Formula & Symmetry & Method & Remark & Result \\
\hline
InB$_2$P$_2$Sb & P3m1 & PET-OMat-S (machine-learned potential) & - & formation enthalpy 0.2 eV/atom \\
yttrium fluoroselenide (YSeF) & P4/nmm & r²SCAN & - & a-axis length 3.874 Å; cell parameter along the c axis 7.079 Å; density 5.841 g/cm^3; average nearest-neighbor distance 2.613 Å; average nearest-neighbor distance around Se (CN = 5) 2.940 Å \\
HgBeS$_2$ & Pmc2$_1$ & r²SCAN & without LO-TO splitting & highest Γ-point phonon frequency 569 cm⁻¹ \\
Ti4Si3Pt & Cmmm & vdW-DF3-opt1 & - & calculated energy gap 0.0 eV \\